Simulation summary

At the r2SCAN+rVV10 level, BaIn2P2 [P21/m] shows a shear modulus of 30 GPa and a Young's modulus of 73 GPa.

At the r2SCAN meta-GGA level, Pd5BaP3 [Cmcm, no. 63] shows a shear modulus of 44 GPa and a Young's modulus of 117 GPa.

According to GGA-PBEsol, NbPSe [Immm, no. 71] has a shear modulus of 82 GPa and a Young's modulus of 207 GPa.

At the r2SCAN meta-GGA level, perite BiPbO2Cl shows a shear modulus of 24 GPa and a Young's modulus of 62 GPa.

At the r2SCAN+rVV10 level, HfAsH [P-6m2, no. 187] shows a shear modulus of 115 GPa and a Young's modulus of 274 GPa.

According to r2SCAN meta-GGA, CdCuAgSiSe4 [I-4, no. 82] has a shear modulus of 19 GPa and a Young's modulus of 52 GPa.

According to r2SCAN+D4, BiAs [R3m, no. 160] has a shear modulus of 25 GPa and a Young's modulus of 64 GPa.

At the r2SCAN meta-GGA level, TiRb4O4 [P-1, no. 2] shows a shear modulus of 12 GPa and a Young's modulus of 33 GPa.

According to r2SCAN meta-GGA, bilayer perovskite Rh2Sr3O7 has a shear modulus of 52 GPa and a Young's modulus of 140 GPa.

At the r2SCAN meta-GGA level, Hf5Sb4 [P63/mcm, no. 193] shows a shear modulus of 46 GPa and a Young's modulus of 122 GPa.

According to r2SCAN meta-GGA, GaHg2AgTe4 [I-42m, no. 121] has a shear modulus of 16 GPa and a Young's modulus of 42 GPa.

At the r2SCAN+rVV10 level, Cd7HgTe8 [F-43m, no. 216] shows a shear modulus of 14 GPa and a Young's modulus of 37 GPa.

According to r2SCAN meta-GGA, Mn3Pt12Ga [P4/mmm] has a shear modulus of 85 GPa and a Young's modulus of 228 GPa.

According to r2SCAN meta-GGA, Cu4CaAs2 [R-3m, no. 166] has a shear modulus of 22 GPa and a Young's modulus of 61 GPa.

According to r2SCAN meta-GGA, FeSc6Sb2 [P-62m, no. 189] has a shear modulus of 46 GPa and a Young's modulus of 114 GPa.

At the r2SCAN+rVV10 level, TlRbGeS3 [C2/m, no. 12] shows a shear modulus of 8 GPa and a Young's modulus of 21 GPa.

According to r2SCAN+U+rVV10, CuGa2Se4O12 [P21/c, no. 14] has a shear modulus of 20 GPa and a Young's modulus of 49 GPa.

At the r2SCAN+rVV10 level, BeCdSi2P4 [I-4] shows a shear modulus of 55 GPa and a Young's modulus of 139 GPa.

According to GGA-PBEsol, Hf3NaN4 [P63/mmc, no. 194] has a shear modulus of 97 GPa and a Young's modulus of 244 GPa.

At the r2SCAN meta-GGA level, Sc4GeS2 [Pnma, no. 62] shows a shear modulus of 55 GPa and a Young's modulus of 137 GPa.

According to r2SCAN+rVV10, LiSi2N3 [Cmc21] has a shear modulus of 132 GPa and a Young's modulus of 314 GPa.

At the r2SCAN meta-GGA level, MgTe [Fm-3m] shows a shear modulus of 34 GPa and a Young's modulus of 83.1 GPa.

According to r2SCAN+U, ZnMg14CuO16 [Pmmm, no. 47] has a shear modulus of 122 GPa and a Young's modulus of 296 GPa.

According to r2SCAN+rVV10, HgLaCsTe3 [Cmcm, no. 63] has a shear modulus of 12 GPa and a Young's modulus of 30 GPa.